Computed values

At the PBE0-D3(BJ)//ωB97X-D3(BJ) level, the gas-phase ion-pair formation e⁻ + Si3Cl8 → SiCl3SiCl2SiCl2⁺ (rearranged) + Cl⁻ + e⁻ (parent molecule: octachlorotrisilane) (remark: not checked against measurements) shows a thermochemical onset at 0 K of 7.91 eV.
At the CCSD(T)//ωB97X-D3(BJ) level, the dissociative attachment process e + GeOI → O + GeI⁻ in the gas phase (remark: not checked against measurements) shows a thermochemical onset at 0 K of 2.69 eV.
According to r2SCAN-D4//ωB97X-D3(BJ), the gas-phase dissociative ionization e⁻ + Pd(allyl)(OH) → Pd(OH) + allyl⁺ + 2 e⁻ (remark: not checked against measurements) has a thermochemical onset at 0 K of 11.26 eV.
At the B2GP-PLYP-D3(BJ)//ωB97X-D3(BJ) level, electron-attachment-induced CO loss from gas-phase Ru(C4H6)(CO)3 giving Ru(C4H6)(CO)2⁻ (ligand: butadiene) (remark: not checked against measurements) shows a thermochemical onset at 0 K of 0.52 eV.
According to PBE0-D3(BJ)//ωB97X-D3(BJ), the dissociative attachment process e + VOF → F + VO⁻ in the gas phase (remark: not checked against measurements) has a thermochemical onset at 0 K of 4.54 eV.
At the B2GP-PLYP-D3(BJ)//ωB97X-D3(BJ) level, the gas-phase dissociative ionization e⁻ + SbCl2(OMe) → SbCl(OMe) + Cl⁺ + 2 e⁻ (remark: not checked against measurements) shows a thermochemical onset at 0 K of 16.41 eV.
According to ωB97M-V//ωB97X-D3(BJ), the gas-phase dissociative ionization e⁻ + ZrCl2(NEtMe) → ZrCl(NEtMe) + Cl⁺ + 2 e⁻ (remark: not checked against measurements; a ground state's spin is unsure) has a thermochemical onset at 0 K of 18.44 eV.
At the B2GP-PLYP-D3(BJ)//ωB97X-D3(BJ) level, F⁺ fragment ion production via e⁻ + Nb(SiH3)F4 → Nb(SiH3)F3 + F⁺ + 2e⁻ in the gas phase (remark: not checked against measurements) shows a thermochemical onset at 0 K of 22.63 eV.
According to B2GP-PLYP-D3(BJ)//ωB97X-D3(BJ), ion-pair production in the gas phase (e + NbF4(NCO) → NbF4⁺ + NCO⁻ + e) (remark: not checked against measurements) has a thermochemical onset at 0 K of 8.58 eV.
According to ωB97M-V//ωB97X-D3(BJ), the gas-phase dissociative electron attachment e⁻ + BH2(iPr) → BH(iPr) + H⁻ (remark: not checked against measurements) has a thermochemical onset at 0 K of 3.72 eV.
At the r2SCAN-D4//ωB97X-D3(BJ) level, SiFClBr⁺ formation from gas-phase SiFCl2Br (e⁻ + SiFCl2Br → SiFClBr⁺ + Cl + 2e⁻) (remark: not checked against measurements) shows a thermochemical onset at 0 K of 12.77 eV.
According to r2SCAN-D4//ωB97X-D3(BJ), the gas-phase dissociative ionization e⁻ + Ni(CO)2(CNMe) → Ni(CO)2 + CNMe⁺ + 2 e⁻ (CNMe: methyl isocyanide) (remark: not checked against measurements) has a thermochemical onset at 0 K of 12.91 eV.